DFT results

PBE+D3(BJ) run on Hf2SSe3 in P3m1, No. 156, Bi(S), 1 in every 4 substituted finished: substitution energy = 3.4 eV
PET-OMat-S (machine-learned potential) run on InGaSe3 in R32, No. 155, Si(Ga), 1 in every 6 substituted finished: substitution energy = 0.7 eV
PBEsol run on TiV3Co3PdSi4 in Pm, No. 6 finished: density of states within about 0.4 eV of the Fermi level = 0.717 states/eV per atom, energy of mixing from TiV3Co4Si4 and TiV3Pd4Si4 in the Pm structure = 7.962 meV/atom
Stillinger-Weber (force field) run on Zn4S3Te in P3m1, No. 156 (remark: without LO-TO splitting) finished: highest zone-center phonon frequency = 449 cm-1
PBE run on TiCrCo4 in F-43m, No. 216, Zr(Ti), 1 in every 4 substituted finished: lattice constant a = 6.674 Å, mean distance from the doped site to its 16 nearest neighbours = 2.834 Å, change in volume per atom = 2.638 %
PBE run on PtHgPb4 (100) surface in I422, No. 97, t_film = 7.6 Å finished: mean distance to the nearest neighbour = 2.891 Å, distance between the film's outermost nuclei = 5.405 Å, shortest distance between two atoms = 2.824 Å
PBEsol run on TlPbI3 in Cmcm, No. 63, Se(I) (site 1 of 2), doped with 16.7% selenium finished: computed widest gap near the Fermi level = 1.897 eV, computed gap between filled and empty levels = 0.000 eV; vs expt.: undoped TlPbI3 (Cmcm): band gap = 2.3 eV (indirect)
LDA run on orthorhombic ZnGeN2 in Pna21, (010) surface, 9.6 Å film finished: electron affinity = 4.7 eV